Computed values

r2SCAN with HSE06 band edges predicts that Va_H in Pr2(HPO3)3·H2O [P2_1/c] (site 4e at 0.14 0.75 0.33) has a PL FWHM (300 K, hole capture, initial charge -1) of 0.87 eV.

DFT-r2SCAN predicts that the (001) surface of HoBi2O4Br [P4/mmm] (ending in half a plane of Br over Bi, from the bulk band edges) (remark: 4f levels left out) has a valence band maximum below the vacuum level of 7.0 eV.

DD-RSH-CAM predicts that H_i in SrMg2As2 [P-3m1] has a (+/-) CTL above the VBM of 1.04 eV and a (+/-) CTL below the CBM of 1.10 eV.

r2SCAN+rVV10 predicts that the K2NaInSb2 (130) surface [Cmce] (K-terminated, with Sb, K, NaIn, Sb, K and Sb beneath) has a vertical relaxation of surface potassium (negative towards the centre of the slab) of -0.13 Å.